Calculated properties

DFT (PBEsol) run on CdZn2O3 (Cc), (010) surface, 10.1 Å film finished: electron affinity = 5.02 eV
DFT (PBEsol) run on Cu₂ZrS₃ (copper zirconium sulfide), Se-for-S substitution (next to 2 Cu and 2 Zr) in a sheet, substituted fraction x = 1/18 finished: electron affinity = 4.73 eV
DFT (PBEsol) run on Pb₆S₅Se (P3̄m1), I-for-S substitution (site 2 of 3), substituted fraction x = 1/15 finished: substitutional energy = 0.50 eV
DFT (PBEsol) run on ScHf₂B₆ (scandium hafnium boride) (P3̄1m), Zr-for-Hf substitution, substituted fraction x = 1/12 finished: density of states within about 0.4 eV of the Fermi energy = 0.174 states/eV per atom